Formula  Space group  Method  Result
Ti2ZnAl  #123  r²SCAN  density of states at the Fermi energy 0.45 per eV per atom
MgPd7Si2  #139  r²SCAN  mean atomic volume 15.2 A^3/atom
ordered Mg0.5Zn0.5Al  #139  r²SCAN  reflectance at a wavelength of 450 nm 88 %; reflectance at a wavelength of 550 nm 85 %; reflectance at a wavelength of 633 nm 81 %; reflectance at a wavelength of 650 nm 79 %
SrPdPt  Imma  r²SCAN  stiffness matrix element C44 48.9 GPa; stiffness matrix element C55 52.3 GPa; stiffness matrix element C66 34.4 GPa